Simulation summary

An ultrathin sheet of GeP in P-3m1 (3 layers) was studied in TASK, where its ionization potential equals 4.40 eV. ordered Hf0.5Ti0.5SSe in Pm was studied in r2SCAN+rVV10 (remark: doubtful: it includes the strain energy of another functional's geometry), where its formation energy per atom equals -1.56 eV atom⁻¹. Within PET-OMat-S (machine-learned potential), Fe2Pt3Al in Cmmm is found to have a compression modulus of 149 GPa. The (100) surface of CaAu2Al in Pnma (11.2 Å film) was studied in PET-OMat-S (machine-learned potential), where its surface formation energy equals 1.01 J/m^2. SrY2F8(001) in C2 (5.1 Å film) was studied in TM, where its ionization potential equals 8.22 eV. Within DFT (PBEsol), PuOF(100) in P4/nmm (3.9 Å film) (remark: doubtful) is found to have a N(E) within ~0.2 eV of EF of 1.859 states/eV per atom and a spin polarization near EF of 100 %. Within MACE-MPA-0+D3(BJ) (machine-learned potential), As substituting for Se in Bi3SbSeTe5 in R3m (1 in 4) is found to have a ΔE_sub of 1.00 eV. A slab model of the (010) surface of Cu2GeTe3 (about 13 Å thick, with S for the outermost Te) was studied in DFT (PBEsol), where its work function φ equals 4.82 eV. Within optB86b-vdW, ordered Mg0.2Cd0.8Se0.4Te0.6(11-20) in R3m (8.9 Å film) is found to have an ionization potential of 5.65 eV. A neutral As vacancy (VAs) (site 2 of 2) in YScAs2O8 in I-4m2 (36-atom cell, from the pure elements) was studied in DFT (PBEsol), where its defect formation enthalpy ΔHf equals 8.19 eV. Cu3GeO4(110) in Pmn2_1 (8.3 Å film) was studied in DFT (PBEsol) (remark: doubtful), where its surface formation energy equals 0.56 J/m^2. Within HSE06 hybrid DFT, a slab model of the (100) surface of ZrTiAs (about 8 Å thick, with Ta for the outermost Ti) is found to have a N(E) within ~0.2 eV of EF of 0.472 states/eV per atom.